formula	symmetry	case	theory	remark	density of states within about 0.4 eV of the Fermi level [states/eV per atom]
A15 Zr3Sn	Pm-3n	-	PBE	-	1.260
rhombohedral FeNiAs4	R-3m	-	PBE	-	0.578
WMoTe4	Pm	-	PBE+D3(BJ)	doubtful: the k-mesh, or the interpolation on it, may be too coarse	0.335
orthorhombic Nb2WMoS8	Pmm2	antimony-for-niobium substitution (site 1 of 2), on 1 of 8 sublattice sites	GFN1-xTB (tight binding)	-	0.547
monoclinic Mo4Ge5Si3	Pm	-	PBEsol	-	0.129
Ti2MoAl	Fm-3m	neutral Mo-on-Ti antisite, 32-atom cell	PBE	-	0.654
hexagonal MoAl5	P6_322	silicon-for-aluminum substitution (site 2 of 3), on 1 of 30 sublattice sites	SCAN	-	0.212
cubic Ti3InN4	Pm-3m	-	LDA	-	0.459